First-principles data

Formula  Symmetry  System  Method  Remark  Result
monoclinic zirconium dioxide  No. 14  Ga_Zr–C_O complex, charge +2, at a 3-fold site of O, C1 symmetry, local vibrational mode: the 2nd highest of 2, mainly a stretch of O-C  r2SCAN  -  share of the mode's kinetic energy (on the defect's C) 0.63; share of the mode's kinetic energy (on an O 1.34 Å from the defect's C, the higher in share of 2 such) 0.28; share of the mode's kinetic energy (on an O 1.34 Å from the defect's C, the lower in share of 2 such) 0.07
gallium(III) nitride  -  Beᵢ–Ca_Ga complex, charge +1, C1 but nearly Cs symmetry, local vibrational mode: the 3rd highest of 9 found about its light atoms, mostly of atoms other than the defect's Be  r2SCAN  further local modes may be missing; may lie within the host's longitudinal optical band  share of the mode's kinetic energy (on an N 1.67 Å from the defect's Be) 0.21; share of the mode's kinetic energy (on an N 1.68 Å from the defect's Be) 0.19; share of the mode's kinetic energy (on an N 1.59 Å from the defect's Be) 0.14; share of the mode's kinetic energy (on a nearby N) 0.07; share of the mode's kinetic energy (on the defect's Be) 0.02